Computed values

WC-type NbN (P-6m2), Re substituting for Nb, 1 in 18
functional: r²SCAN
density of states within about 0.4 eV of the Fermi energy: 0.123 states/eV per atom

Nb₂PdS₆ (#12), substitutional P impurity at the S site (site 1 of 3), 1 out of 18
functional: rVV10
density of states within about 0.4 eV of the Fermi energy: 0.221 states/eV per atom

Au₁₂Ba (#12), neutral Au vacancy defect (site 4 of 6), 26-site supercell
functional: r²SCAN
density of states within about 0.4 eV of the Fermi energy: 0.231 states/eV per atom

Sc4Ru3In (P4/mmm), Zr substituting for Sc, 1 in 16
functional: r2SCAN-L
density of states within about 0.4 eV of the Fermi energy: 0.524 states/eV per atom

Pd₆Ba₂BAs (#166), substitutional P impurity at the B site, 1 out of 4
functional: HSE
density of states within about 0.4 eV of the Fermi energy: 0.388 states/eV per atom

NbTiZr₄N₆ (#156), neutral Ti vacancy defect, 48-site supercell
functional: HSE
density of states within about 0.4 eV of the Fermi energy: 0.270 states/eV per atom

Zn₃CuNb₂ (#194)
functional: r²SCAN
density of states within about 0.4 eV of the Fermi energy: 0.806 states/eV per atom

ZnMoNb₂ (#123), substitutional Ti impurity at the Nb site, 1 out of 16
functional: r2SCAN+SOC
density of states within about 0.4 eV of the Fermi energy: 0.535 states/eV per atom

CuRu₂Nb (#123), neutral Ru vacancy defect, 32-site supercell
functional: r²SCAN
density of states within about 0.4 eV of the Fermi energy: 0.831 states/eV per atom

CuPt₃Ba₂Ge₄ (#115), neutral Ge-on-Pt antisite defect (5-fold site), 30-site supercell
functional: OFR2
density of states within about 0.4 eV of the Fermi energy: 0.485 states/eV per atom

HgCuF₅ (#12)
functional: GGA-PBEsol
density of states within about 0.4 eV of the Fermi energy: 0.223 states/eV per atom
largest on-site spin moment: 0.807 Bohr magnetons

GaZnCu₆ (#187), substitutional Pd impurity at the Cu site (site 1 of 2), 1 out of 18
functional: HSE
density of states within about 0.4 eV of the Fermi energy: 0.220 states/eV per atom

Bi₃Pd₂Ba (#166)
functional: HSE
density of states within about 0.4 eV of the Fermi energy: 0.306 states/eV per atom

PdTe2 (P-3m1)
functional: r2SCAN+D3(BJ)-ATM+SOC
density of states within about 0.4 eV of the Fermi energy: 0.446 states/eV per atom

WAs₂ (#12), substitutional Cr impurity at the W site, 1 out of 12
functional: HSE12
density of states within about 0.4 eV of the Fermi energy: 0.241 states/eV per atom
spin polarization ratio near the Fermi energy: -2.63 %
total magnetic moment per cell: 2.715 Bohr magnetons
largest on-site spin moment: 3.115 Bohr magnetons

Zr₅N₂ (#2), substitutional Hf impurity at the Zr site (site 2 of 3), 1 out of 20
functional: r2SCAN+SOC
density of states within about 0.4 eV of the Fermi energy: 0.626 states/eV per atom

Y2TeSe (P63/mmc)
functional: LDA
density of states within about 0.4 eV of the Fermi energy: 0.372 states/eV per atom

Al₉Mo₃Ti₄ (#123)
functional: GGA-PBEsol
density of states within about 0.4 eV of the Fermi energy: 0.648 states/eV per atom

Nb₃TiC₂N₂ (#160), substitutional Se impurity at the C site (next to 3 Nb and 3 Ti), 1 out of 8
functional: HSE12s
density of states within about 0.4 eV of the Fermi energy: 0.301 states/eV per atom

ZrSbSe (#12), substitutional Pb impurity at the Sb site, 1 out of 10
functional: HISS
density of states within about 0.4 eV of the Fermi energy: 0.148 states/eV per atom

InNiLa (#157), substitutional Mg impurity at the In site, 1 out of 9
functional: r2SCAN+SOC
density of states within about 0.4 eV of the Fermi energy: 0.696 states/eV per atom

La3Ru2Zn9 (C2/m), neutral O interstitial, 28-atom cell
functional: r2SCAN+rVV10
density of states within about 0.4 eV of the Fermi energy: 0.535 states/eV per atom

Pd₂Li (#227), neutral Pd-on-Li antisite defect, 24-site supercell
functional: GGA-PBEsol
density of states within about 0.4 eV of the Fermi energy: 0.615 states/eV per atom

InMg₃ (#194), neutral In-on-Mg antisite defect, 24-site supercell
functional: HISS
density of states within about 0.4 eV of the Fermi energy: 0.362 states/eV per atom

Ni₃Co₃ZrGe₆ (#157), neutral Co vacancy defect, 39-site supercell
functional: r2SCAN+rVV10
density of states within about 0.4 eV of the Fermi energy: 0.612 states/eV per atom

CrIrAl2 (Fm-3m), neutral Cr-on-Ir antisite, 32-atom cell
functional: r²SCAN
density of states within about 0.4 eV of the Fermi energy: 0.225 states/eV per atom
spin polarization ratio near the Fermi energy: 0.18 %
total magnetic moment per cell: 25.84 Bohr magnetons
largest on-site spin moment: 3.167 Bohr magnetons

Sc₄As₃S (#65), substitutional Lu impurity at the Sc site (next to 4 As and 2 S), 1 out of 16
functional: GGA-PBEsol
density of states within about 0.4 eV of the Fermi energy: 0.254 states/eV per atom

InAg₂Mg₈ (#44)
functional: HISS
density of states within about 0.4 eV of the Fermi energy: 0.277 states/eV per atom

NiFeHf₄As₂ (#6)
functional: GGA-PBEsol
density of states within about 0.4 eV of the Fermi energy: 0.714 states/eV per atom

AgCaRb₂F₆ (#123), neutral Rb vacancy defect, 30-site supercell
functional: LDA
density of states within about 0.4 eV of the Fermi energy: 0.233 states/eV per atom

Ni₄ZrSc₂Si₄ (#71), substitutional Pb impurity at the Si site (6-fold site), 1 out of 16
functional: r²SCAN
density of states within about 0.4 eV of the Fermi energy: 0.509 states/eV per atom

Ni₇Sc₃B₂ (#12)
functional: LDA
density of states within about 0.4 eV of the Fermi energy: 0.613 states/eV per atom